Computed values

[DFT (PBEsol)] Ga₃CuEu in I4mm, tetragonal: phonon-limited resistivity at 300 K = 19.0 μΩ cm
[r2SCAN meta-GGA] Ba4AgAuO6 in Cmcm, at 600 K: frequency below which heat is carried (50%) = 43 cm-1, frequency below which heat is carried (90%) = 142 cm-1